Computed values

r2SCAN-D4//ωB97X-D3(BJ) run on the gas-phase reaction CH3CH2OH + SiH(NH2)3 → H2 + Si(NH2)3(OCH2CH3), second reactant: a molecular model of a hydride on nitride; surface modeled: silicon nitride (remark: not checked against measurements) finished: ΔH of reaction at 298 K = -116.7 kJ/mol
ωB97M(2)//PBE0-D3(BJ) run on the gas-phase reaction Al(acac)I2 → Al(CH3C(O)CHC(CH2)O)I2 + H, acac: acetylacetonate (remark: not checked against measurements) finished: molar reaction enthalpy at 298 K = 396.6 kJ/mol
r2SCAN-D4//PBE0-D3(BJ) run on gas-phase reaction In(OMe) → InH + HCHO (remark: not checked against measurements) finished: enthalpy change of the reaction at 298 K = 197.1 kJ/mol
PBE0-D3(BJ) run on the gas-phase reaction CH3CHNC(CH3)NC(CH2)CH3 → CH3C(CH2)NCCH3 + CH3CHN (remark: not checked against measurements) finished: molar reaction enthalpy at 298 K = 322.6 kJ/mol, ΔrS at 298 K, 1 bar = 195 J/(mol K)
r2SCAN+rVV10//PBE0-D3(BJ) run on gas-phase reaction SiH2Cl2 → SiH2Cl + Cl (remark: not checked against measurements) finished: molar reaction enthalpy at 298 K = 451.6 kJ/mol
CCSD(T)//PBE0-D3(BJ) run on the gas-phase reaction LaF3 + NH3 → LaF2(NH2) + HF (remark: not checked against measurements) finished: enthalpy change of the reaction at 298 K = 131.7 kJ/mol
RPBE//PBE0-D3(BJ) run on gas-phase reaction AlH(N(CH3)2)2 → AlH2(N(CH3)2) + CH3NCH2 (remark: the same calculation in ωB97M-V missed its lab check) finished: molar reaction enthalpy at 298 K = 128.0 kJ/mol
CCSD(T)//PBE0-D3(BJ) run on gas-phase reaction HN(CH3)2 → CH3NCH2 + H2 (remark: not checked against measurements) finished: molar reaction enthalpy at 298 K = 96.5 kJ/mol
ωB97M(2)//PBE0-D3(BJ) run on gas-phase reaction AlMe3 + NH3 → AlMe2(NH2) + CH4 (remark: not checked against measurements) finished: enthalpy change of the reaction at 298 K = -103.0 kJ/mol
r2SCAN+rVV10//PBE0-D3(BJ) run on the gas-phase reaction AlH(CH3)F → AlHF + CH3 (remark: not checked against measurements) finished: molar reaction enthalpy at 298 K = 322.9 kJ/mol
rev-vdW-DF2//PBE0-D3(BJ) run on gas-phase reaction Al(N(CH3)2)F2 → AlHF2 + CH3NCH2 (remark: not checked against measurements) finished: molar reaction enthalpy at 298 K = 162.8 kJ/mol
r2SCAN-D4//PBE0-D3(BJ) run on gas-phase reaction cyclo[C(CHCH2)CHCHCHCHCH] → cyclo[C(CHCH)CHCHCHCHCH] + H (remark: not checked against measurements) finished: molar reaction enthalpy at 298 K = 442.1 kJ/mol
CCSD(T)//ωB97X-D3(BJ) run on abstraction reaction CuCl(g) + CH₃(g) → Cu(g) + CH₃Cl(g) (remark: the same calculation in ωB97M-V missed its lab check on transition metals' reaction enthalpies) finished: ΔH of reaction at 298 K = 22.1 kJ/mol
PBE0-D3(BJ) run on gas-phase reaction RhI3 + H2 → RhHI2 + HI (remark: not checked against measurements; a ground state's spin is unsure) finished: enthalpy change of the reaction at 298 K = 51.3 kJ/mol, molar reaction entropy Δ_rS_m at 298 K and 1 bar = 40 J/(mol K)
PBE0-D3(BJ)//ωB97X-D3(BJ) run on the gas-phase protolysis ScCl3 + N2H4 → Sc(NH2NH)Cl2 + HCl (remark: the same calculation in ωB97M-V missed its lab check on transition metals' reaction enthalpies) finished: ΔH of reaction at 298 K = 23.1 kJ/mol
CCSD(T)//PBE0-D3(BJ) run on gas-phase reaction ZnH(OiPr) → ZnH2 + Me2CO (remark: not checked against measurements) finished: enthalpy change of the reaction at 298 K = 106.1 kJ/mol
rev-vdW-DF2//PBE0-D3(BJ) run on the gas-phase reaction Al(N(CH3)2)2(dmap) → Al(CH3NCH2CH(CH3)O)(N(CH3)2)2 + CH3, dmap: 1-dimethylamino-2-propoxide (remark: not checked against measurements) finished: molar reaction enthalpy at 298 K = 266.1 kJ/mol
PW6B95-D3(BJ)//ωB97X-D3(BJ) run on gas-phase silylation reaction Co(CH₂CHCH₂)(CO)₃ + SiH₄ → Co(SiH₃)(CO)₃ + CH₃CHCH₂ (remark: not checked against measurements) finished: ΔH of reaction at 298 K = 24.0 kJ/mol
ωB97M(2)//PBE0-D3(BJ) run on gas-phase reaction Al(EtCp)(CH3)2 → Al(cyclo[C(CH2CH2)CHCHCHCH])(CH3) + CH4 (remark: not checked against measurements) finished: molar reaction enthalpy at 298 K = 59.0 kJ/mol
ωB97M-V//PBE0-D3(BJ) run on gas-phase reaction GeH3(OiPr) → GeH2 + iPrOH (remark: not checked against measurements) finished: enthalpy change of the reaction at 298 K = 162.3 kJ/mol, ΔG_rxn at 298 K and 1 bar = 116 kJ/mol, ΔG_rxn at 500 K and 1 bar = 83 kJ/mol, ΔG_rxn at 700 K and 1 bar = 50 kJ/mol
rev-vdW-DF2//PBE0-D3(BJ) run on gas-phase reaction SiI3N(C(CH3)(NCH3))(CH3) → SiIN(C(CH3)(NCH3))(CH3) + I2 (remark: not checked against measurements) finished: molar reaction enthalpy at 298 K = 215.7 kJ/mol
r2SCAN-D4//PBE0-D3(BJ) run on gas-phase reaction SnH3(OiPr) → SnH4 + Me2CO (remark: not checked against measurements) finished: enthalpy change of the reaction at 298 K = 60.9 kJ/mol
PW6B95-D3(BJ)//ωB97X-D3(BJ) run on the gas-phase abstraction SiH3Cl + H → SiH3 + HCl finished: ΔH of reaction at 298 K = 25.9 kJ/mol
ωB97M(2)//PBE0-D3(BJ) run on gas-phase reaction Co(CH2CHCH2)(CO)3 → Co(CH2CHCH2)(CO)2 + CO (remark: the same calculation in ωB97M-V missed its lab check) finished: molar reaction enthalpy at 298 K = 156.4 kJ/mol